Calculated properties

Q: What does GGA-PBEsol give for La₃Ge₂ in R-3?
A: The density ρ is 6.43 g cm⁻³, the energy relative to competing phases is 43 meV/atom and the DOS at EF is 0.68 per eV per atom.

Q: What does r²SCAN give for the (0 0 1) surface plane of AlAsS₄ in P-42c?
A: The ionization energy is 6.7 eV.

Q: What does r2SCAN+rVV10 give for K24Mg3AlI32 in R3m?
A: The computed VBM–CBM gap is 1.1 eV.

Task: estimate the the study of adsorption in HSE06 (starting from r2SCAN+rVV10's structures) result for the (1 0 0) surface plane of Ba₃Pu₂O₇ in Cmc2₁ (slab: large).
Answer: CO adsorption energy (HSE06) -0.90 eV

Task: estimate the r2SCAN+rVV10 result for In2Al3As5 in Pmn21.
Answer: K0 70 GPa

Q: What does the study of adsorption in HSE06 (starting from r2SCAN's structures) give for the (0001) surface plane of Hf₄O₂N₃ in R-3m?
A: The H adsorption energy (HSE06) is 0.62 eV.

Q: What does r²SCAN give for Mn₂Fe₈Hg₃ in P-4m2 (remark: the magnetic order is undecided)?
A: The maximum atomic magnetic moment μ_max is 3.74 μ_B, the saturation magnetisation μ_0M_s is 0.00 T, the spin polarization ratio at the Fermi energy (absolute value) is 0.00 % and the energy by which FM order is favored over the best competing order is -1 meV per magnetic atom.

Q: What does r2SCAN+rVV10 give for CuHg₃Br₇ in R-3?
A: The K0 is 26 GPa.